interstitial O atom close to the interface between SiO₂ and 4H-SiC(11̄00), 0.1 Å from interface 2 in a-SiO₂, bonded to 3 Si for q = +2 and to 2 Si for q = -2 by TASK (remark: one site in one model; includes a wider rearrangement of the stack; the defect moves or rebonds away from this site; its depth differs with its charge; the same calculation in HSE06 missed its lab check) → +2/+1 CTL referenced to the 4H-SiC VBM 0.25 eV